- rock-salt niobium carbide: PET-MAD-S 1.6 (machine-learned potential) formation energy -0.7 eV/atom [lab value: formation enthalpy = -139.8 kJ/mol, or -0.7245 eV/atom (NaCl type)]
- hexagonal Au2AgSn3 (space group P-6m2, No. 187): LDA (remark: doubtful: it includes the strain energy of another functional's geometry) formation energy -0.1 eV/atom
- orthorhombic HfNiSi2 (space group Pmn21, No. 31): GGA-PBEsol (remark: doubtful: it includes the strain energy of another functional's geometry) formation energy -0.7 eV/atom
- tetragonal ordered Sn0.75Ge0.25O2 (space group I-42m, No. 121): GGA-PBEsol formation energy -1.6 eV/atom
- Rb2Sb2Al2O7 (space group P-3m1): LDA (remark: doubtful: it includes the strain energy of another functional's geometry) formation energy -2.3 eV/atom
- tetragonal Cs2SnClI5 (space group I4mm, No. 107): GGA-PBEsol formation energy -1.2 eV/atom
- MgGe3O4, 2D form: SCAN formation energy -1.4 eV/atom
- rhombohedral MgGeBr6 (space group R3, No. 146), 2D form, 1 monolayer: SevenNet-0+D3(BJ) (machine-learned potential) formation energy -1.1 eV/atom
- monoclinic HfZr3Sn4S16 (space group P2/m, No. 10): rSCAN (remark: doubtful: it includes the strain energy of another functional's geometry) formation energy -1.1 eV/atom
- WMoTe4 (space group Cm), sheet, 1 layer: vdW-DF2 (remark: doubtful: it includes the strain energy of another functional's geometry) formation energy 0.2 eV/atom
- BiSb3Te2Se4, 2D form: GGA-PBE (remark: doubtful: it includes the strain energy of another functional's geometry) formation energy -0.2 eV/atom
- monoclinic Sc2Ti2O7 (space group C2/m, No. 12): MS2 (remark: doubtful: it includes the strain energy of another functional's geometry) formation energy -3.4 eV/atom
- Cd2SSe (space group P63mc): r²SCAN formation energy -0.8 eV/atom
- orthorhombic molybdenum diphosphide (space group Cmc21, No. 36): PET-OMAD-S (machine-learned potential) formation energy -0.6 eV/atom
- rutile vanadium dioxide (space group P42/mnm, No. 136): GGA-PBE (remark: doubtful: it includes the strain energy of another functional's geometry) formation energy -2.3 eV/atom [lab value: formation enthalpy = -713 kJ/mol (tetragonal)]
- orthorhombic AuCuSn2 (space group Pnnm, No. 58): LDA formation energy -0.1 eV/atom
- rock-salt SrS (space group Fm-3m): PBE+D3(BJ) formation energy -2.4 eV/atom [lab value: formation enthalpy = -472.4 kJ/mol (298 K)]
- ScFeCl6 (space group R3), sheet, 1 layer: GGA-PBEsol (remark: doubtful: it includes the strain energy of another functional's geometry) formation energy -1.5 eV/atom
- monoclinic Pt4Ni3 (space group Cm, No. 8): GGA-PBE (remark: doubtful: it includes the strain energy of another functional's geometry) formation energy 0.0 eV/atom
- rhombohedral GaSbTe3 (space group R3m, No. 160), 2D form, 1 monolayer: PET-OMat-S (machine-learned potential) (remark: doubtful: it includes the strain energy of another functional's geometry) formation energy -0.1 eV/atom
- orthorhombic Si2CN4 (space group Aea2, No. 41): PBE+D3 (remark: doubtful: it includes the strain energy of another functional's geometry) formation energy -0.7 eV/atom
- orthorhombic HfTa3Se8 (space group Pmmm, No. 47): GGA-PBE (remark: doubtful: it includes the strain energy of another functional's geometry) formation energy -0.7 eV/atom
- monoclinic Na3Y3Se5S (space group Cm, No. 8): rVV10 (remark: doubtful: it includes the strain energy of another functional's geometry) formation energy -1.8 eV/atom
- YZrCl2 (space group R3m), sheet, 1 layer: LDA formation energy -1.5 eV/atom
- rhombohedral GeBiSbTe4 (space group R3m, No. 160): GGA-PBE (remark: doubtful: it includes the strain energy of another functional's geometry) formation energy -0.1 eV/atom
- monoclinic ordered Sb2Se0.25S2.75 (space group Pm, No. 6): PBE+D3(BJ) formation energy -0.4 eV/atom
- Sn2SiGeSe4S4, sheet: GGA-PBE formation energy -0.3 eV/atom
- cubic Cs2AgTiF6 (space group Fm-3m, No. 225): SevenNet-l3i5 (machine-learned potential) formation energy -2.8 eV/atom
- tetragonal ZrMoTe8 (space group P422, No. 89): vdW-DF-C09 formation energy -0.3 eV/atom
- rhombohedral Ta3Co2WMo3 (space group R3, No. 146): GGA-PBE formation energy 0.1 eV/atom
- monoclinic ordered In0.5Al0.5P (space group Cm, No. 8): r²SCAN formation energy -0.5 eV/atom
- tetragonal Ru3Ga (space group I4/mmm, No. 139): r²SCAN formation energy 0.0 eV/atom